Computed values

(110) ZnCN2 surface in I-42d | r²SCAN+rVV10 | ionization energy 6.28 eV
MoOF3 in Cmcm, (100) surface | r2SCAN | ionization energy 6.99 eV
Bi2O2S in Pnnm, (010) surface | r²SCAN+rVV10 | ionization energy 5.70 eV
(100) Ag4(SO4)Te surface in P213 | r2SCAN | ionization energy 6.20 eV
(11-1) LaCuTeS surface in P21/c | r2SCAN | ionization energy 4.74 eV
(3-2-12) Ca3GeN3 surface in R-3 | r2SCAN | ionization energy 2.93 eV
K2Pd3S4 in Fddd, (001) surface | r²SCAN+rVV10 | ionization energy 4.01 eV
(11-22) SrFeIrO6 surface in P312 | r2SCAN | ionization energy 5.79 eV
quartz-type BPO4 in P3121, (10-10) surface | r2SCAN | ionization energy 9.36 eV
AgMg2AlSe4 in I-42m, (102) surface | r2SCAN | ionization energy 5.86 eV
(102) CuCd2GaS4 surface in I-42m | r2SCAN | ionization energy 5.31 eV
(101) Ba2CuScO4 surface in P4/mmm | r2SCAN | ionization energy 3.11 eV
(001) Rb2CrO4 surface in Pnma, no spin | r2SCAN | ionization energy 5.49 eV
SrBiBS4 in C2/m, (001) surface | r²SCAN+rVV10 | ionization energy 5.99 eV
Ag3Mo3O9(AsO4) in P-1, (01-1) face | r2SCAN | ionization energy 6.47 eV
BaAu2SiSe4 in I222, (010) surface | r2SCAN | ionization energy 5.67 eV
(105) PbBi2Nb2O9 surface in I4/mmm | r2SCAN | ionization energy 6.60 eV
(010) Al2Se3 surface in Cc | r2SCAN | ionization energy 5.95 eV
(110) BiTiNbO6 surface in Pna21 | r2SCAN | ionization energy 5.83 eV
RbErZnSe3 in Cmcm, (010) surface | r2SCAN (remark: 4f levels left out) | ionization energy 3.27 eV
InAsTe3 in P21/m, (001) surface | r2SCAN | ionization energy 5.33 eV
(113) Mg4HgS5 surface in C2/m | r²SCAN+rVV10 | ionization energy 5.79 eV
(211) cubic BaTiO3 surface | r2SCAN | ionization energy 6.16 eV
(110) LiGaPo2 surface in I-42d | r²SCAN+rVV10 | ionization energy 5.40 eV